Pt2IrO6 (#12)
functional: r2SCAN
net moment: 0.00 μB/atom

CoAu2Te5 (#2)
functional: r2SCAN+rVV10
remark: the magnetic order is undecided
net moment: 0.06 μB/atom

potassium trithiostannate (#62)
functional: r2SCAN+rVV10
net moment: 0.00 μB/atom

SrCoSc2S6 (#62)
functional: r2SCAN
net moment: 0.10 μB/atom

Zn3Sb2As4 (#14)
functional: r2SCAN
net moment: 0.00 μB/atom

PbSnMoO6 (#143)
functional: r2SCAN
net moment: 0.00 μB/atom

InHf2TaO8 (#121)
functional: r2SCAN
net moment: 0.00 μB/atom

Mg3IrO5 (#47)
functional: r2SCAN
net moment: 0.15 μB/atom

NiSnSb2 (#71)
functional: r2SCAN
net moment: 0.00 μB/atom

CuAlSnF7 (#19)
functional: r2SCAN+rVV10
net moment: 0.00 μB/atom

NbWO4 (#4)
functional: r2SCAN
net moment: 0.00 μB/atom

Co2SbTe (#187)
functional: r2SCAN
net moment: 0.67 μB/atom